Calculated properties

PET-MAD-S 1.6 (machine-learned potential) gives Na₄SiCN₄ in C2/m a heat of formation of -0.42 eV per atom.
WC predicts that In₅N₂PAs₂ in Imm2 (remark: doubtful: it includes the strain energy of another functional's geometry) has a heat of formation of -0.06 eV per atom.
r2SCAN gives NaK2I3 in P-3m1 a heat of formation of -1.74 eV per atom.
r2SCAN predicts that Rh₃Al in P4/mbm has a heat of formation of -0.50 eV per atom.
LDA gives LaPd₂Ga in R-3m a heat of formation of -0.83 eV per atom.
RPA@r2SCAN gives MoMn₂Si in Fm-3m a heat of formation of -0.24 eV per atom.
vdW-DF3-opt2 gives In2PbGeTe2 in Cm a heat of formation of -0.09 eV per atom.
r2SCAN+D3(BJ) gives Ti₃Te₂ in I4/mmm a heat of formation of -0.64 eV per atom.
HSE06 gives YNiSi₂ in Amm2 a heat of formation of -0.48 eV per atom.
r2SCAN predicts that HgRh₂O₄ in Fd-3m has a heat of formation of -0.78 eV per atom.
r2SCAN gives La2C in P4/mmm a heat of formation of -0.05 eV per atom.
HSE06 gives RbAsS₂ in Cc a heat of formation of -0.70 eV per atom.
r2SCAN+SOC predicts that GaAl3N3P in Cm has a heat of formation of -0.90 eV per atom.
HSE06 predicts that NiPtBi2 in P-3m1 has a heat of formation of -0.22 eV per atom.
AM05 gives Ba3SrAg4Se6 in Cm (remark: doubtful: it includes the strain energy of another functional's geometry) a heat of formation of -1.18 eV per atom.
LDA predicts that TiW₂C₂ in Immm has a heat of formation of -0.38 eV per atom.